amorphous InGaZnO4 (cooled at 270 K/ps), O atom (neighbours Ga at 1.87 Å (which has 4 O), Ga at 2.04 Å (5 O), Zn at 2.24 Å (5 O), In at 2.25 Å (6 O), Zn at 2.48 Å (3 O); 3.72 Å from the defect) at an O vacancy (charge 0; the missing O was bonded to 1 In and 2 Zn; nearest metals Zn at 1.4 Å, In at 1.7 Å, Zn at 1.8 Å, In at 3.2 Å and Zn at 3.5 Å)
functional: r2SCAN with half a core hole
remark: such values missed their lab check; a learned potential made the glass; the structure isn't a minimum in HSE06
O K-edge XANES onset shift (same atom, with defect minus without): -0.21 eV
centre-of-gravity shift of the O K-edge absorption spectrum with respect to the same atom in the defect-free cell: -0.04 eV

amorphous In-Ga mixed oxide with a molar In-to-Ga ratio of 1:1, O atom (of a hydroxyl; neighbours Ga at 1.94 Å (which has 5 O), In at 2.18 Å (6 O), In at 2.54 Å (6 O); H at 1.022 Å; 1.02 Å from the defect) at interstitial H (charge +1; as a hydroxyl; nearest metals Ga at 2.4 Å, Ga at 2.5 Å, In at 2.5 Å, In at 2.6 Å and Ga at 3.1 Å)
functional: LAK with a full core hole on r2SCAN geometries
remark: such values missed their lab check; a learned potential made the glass
O K-edge XANES onset shift (same atom, with defect minus without): 1.91 eV
centre-of-gravity shift of the O K-edge absorption spectrum with respect to the same atom in the defect-free cell: 1.25 eV

amorphous In-Ga-Zn oxide (In:Ga:Zn = 2:1:2), hydroxyl's O at interstitial H (charge +1)
functional: LAK with a full core hole on r2SCAN geometries
remark: such values missed their lab check; a learned potential made the glass; some sites aren't minima in HSE06; some sites include a lasting rearrangement of the glass
chemical shift of the O K-edge NEXAFS onset from the same atom's defect-free value, mean across 14 sites: 1.80 eV
minimum signed shift among 14 sites of the O K-edge NEXAFS onset from that of the same atom in the defect-free cell: 1.26 eV
shift in the O K-edge onset energy relative to the same atom in the defect-free structure, highest value among 14 sites: 2.65 eV
1σ width of the distribution of O K-edge absorption onset shifts over 14 sites: 0.44 eV
average defect-induced shift in the oxygen K-edge absorption onset over the 3 sites with 2 In and 1 Zn bonded neighbours, each referenced to the same atom without the defect: 1.94 eV
average defect-induced shift in the oxygen K-edge absorption onset over the 3 sites with 1 In and 1 Zn bonded neighbours, each referenced to the same atom without the defect: 1.51 eV

amorphous In-Ga-Zn-O (In:Ga:Zn = 2:1:1), O atom (of a hydroxyl; neighbours Zn at 2.04 Å (which has 4 O), In at 2.14 Å (6 O), Ga at 2.18 Å (5 O); H at 1.022 Å; 1.02 Å from the defect) at interstitial H (charge +1; as a hydroxyl; nearest metals Zn at 2.4 Å, Ga at 2.5 Å, In at 2.6 Å, In at 2.7 Å and In at 2.7 Å)
functional: LAK with a full core hole on r2SCAN geometries
remark: such values missed their lab check; a learned potential made the glass
O K-edge XANES onset shift (same atom, with defect minus without): 1.83 eV
centre-of-gravity shift of the O K-edge absorption spectrum with respect to the same atom in the defect-free cell: 0.94 eV

In2O3 (amorphous), O atom (neighbours In at 2.16 Å (which has 5 O), In at 2.20 Å (5 O), In at 2.22 Å (5 O), In at 2.28 Å (6 O); 2.6 Å from the defect) at an O vacancy (charge +2; the missing O was bonded to 3 In; nearest metals In at 2.2 Å, In at 2.6 Å, In at 2.7 Å, In at 3.4 Å and In at 3.7 Å)
functional: r2SCAN with half a core hole
remark: such values missed their lab check; a learned potential made the glass; includes a lasting rearrangement of the glass
O K-edge XANES onset shift (same atom, with defect minus without): -0.58 eV
centre-of-gravity shift of the O K-edge absorption spectrum with respect to the same atom in the defect-free cell: 0.25 eV

amorphous In-Ga-Zn-O (In:Ga:Zn = 1:3:2), O atom (neighbours Ga at 1.85 Å (which has 4 O), Ga at 1.85 Å (4 O), Zn at 1.89 Å (3 O); 2.84 Å from the defect) at an O vacancy (charge 0; the missing O was bonded to 2 Ga and 1 Zn; nearest metals Ga at 1.5 Å, Ga at 1.8 Å, Zn at 2.7 Å, Ga at 3.4 Å and Zn at 3.5 Å)
functional: r2SCAN with half a core hole
remark: such values missed their lab check; a learned potential made the glass
O K-edge XANES onset shift (same atom, with defect minus without): 0.29 eV
centre-of-gravity shift of the O K-edge absorption spectrum with respect to the same atom in the defect-free cell: 0.10 eV

amorphous In-Ga-Zn-O (In:Ga:Zn = 4:2:3), O atom (of a hydroxyl; neighbours Zn at 2.03 Å (which has 4 O), Zn at 2.05 Å (5 O), In at 2.26 Å (5 O); H at 0.979 Å; 0.98 Å from the defect) at interstitial H (charge +1; as a hydroxyl; nearest metals Zn at 2.3 Å, Zn at 2.4 Å, Zn at 2.4 Å, In at 2.5 Å and Ga at 3.0 Å)
functional: r2SCAN with half a core hole
remark: such values missed their lab check; a learned potential made the glass
O K-edge XANES onset shift (same atom, with defect minus without): 2.49 eV
centre-of-gravity shift of the O K-edge absorption spectrum with respect to the same atom in the defect-free cell: 1.23 eV

amorphous In-Ga-Zn-O (In:Ga:Zn = 10:1:1), O atom (neighbours In at 2.11 Å (which has 5 O), In at 2.23 Å (6 O), In at 2.25 Å (5 O), In at 2.42 Å (5 O); 2.62 Å from the defect) at an O vacancy (charge 0; the missing O was bonded to 3 In; nearest metals In at 1.8 Å, In at 1.8 Å, In at 3.0 Å, In at 3.2 Å and In at 3.5 Å)
functional: LAK with a full core hole on r2SCAN geometries
remark: such values missed their lab check; a learned potential made the glass
O K-edge XANES onset shift (same atom, with defect minus without): -0.48 eV
centre-of-gravity shift of the O K-edge absorption spectrum with respect to the same atom in the defect-free cell: -0.38 eV